Simulation summary

single Ta atom on free-standing monolayer 1H-MoSe2 with one Se of the top layer substituted by O, where it lands from above, in a periodic sheet of 81 atoms / HSE06+rVV10 on r2SCAN+rVV10 geometries / highest filled level relative to the vacuum (on the atom's side) -4.74 eV / lowest empty level relative to the vacuum (on the atom's side) -4.02 eV
dissociation step *CH3C(C)NC(CH3)NC(CH2)CH2 → *CH3C(N)NC(CH2)CH2 + *CH3CC on the (111) facet of Cu / r2SCAN+rVV10//rev-vdW-DF2 (remark: not checked against measurements) / reaction energy (each species adsorbed separately) 0.17 eV
AlCl adsorbed on hydroxylated α-Al2O3(0001), with 15.3 bridging OH per nm², coverage 0.73 per nm², intact / ωB97M-V//r2SCAN+rVV10 (remark: not checked against measurements; partly dissociated, with a bond stretched by over 18%) / adsorption energy (negative if bound) -1.14 eV
Zn substituting for Ru at the Σ5 (310)[001] symmetric tilt grain boundary in RuAl with the CsCl structure, one solute atom per 0.84 nm² / RPBE (remark: not checked against measurements) / segregation energy from a substitutional site in bulk RuAl (negative if bound) (most stable site) -0.59 eV
single Co adatom on 4H-SiC(0001), with one H on each top Si atom / HSE06//r2SCAN+rVV10 (remark: the same calculation in r2SCAN+rVV10 missed its lab check on barriers) / hopping diffusion barrier in the easiest direction 0.656 eV
the aqueous cleavage of the Si-O bond of Si(CH3)2-O in the ring Si(CH3)2O(SiH2O)2 (a cluster model of a low-k organosilicate) by water, 3 further explicit waters, in pure water, direct path with no adduct / LC-ωPBE-D3(BJ)/SMD//B3LYP-D4 (remark: this method missed its lab check; the change with temperature is unreliable) / log10 of the Eyring rate per bond in s⁻¹ (80 °C, in pure water) -8.2 / log10 of the Eyring rate per bond in s⁻¹ (160 °C, in pure water) -5.8
non-crystalline Si3N4 with 4.3 surface NH2 and 4.3 surface NH per square nanometer, reaction Ru(tmm)(CO)3 → Ru(tmm)(CO)2* + CO (Ru(tmm)(CO)3 = tricarbonyl(trimethylenemethane)ruthenium) at a full inhibitor layer of pivalic acid (bound by tBuCOOH + NH2* → C5H9O2* + NH3; 3.4 per nm²), less one molecule per cell,, 1.16 nm² cell / r2SCAN+rVV10 (remark: an unconfirmed saddle; one patch of a glass that a learned potential made; the slab has a lower form) / reacting Ru-N distance at the transition state 2.88 Å / reacting Ru-C distance at the transition state 2.72 Å
Mo-site-doped 2H-MoSe2 (P63/mmc) with an atomic ratio Nb/(Mo + Nb) of 2% (3.2×10²⁰ cm⁻³), bulk layered crystal, periodic array of neutral dopants, at the undoped r2SCAN+rVV10 lattice, no spin-orbit coupling / LAK on r2SCAN+rVV10 geometries (remark: not checked against measurements) / band velocity relative to the undoped band's (corrected for the array's band folding, at the Fermi surface) 0.97 / spectral weight kept by the unfolded band (at the Fermi surface) 83 % / share of the band on Nb (at the Fermi surface) 4.1 % / share of the band on the replaced atom before doping (at the Fermi surface) 1.4 %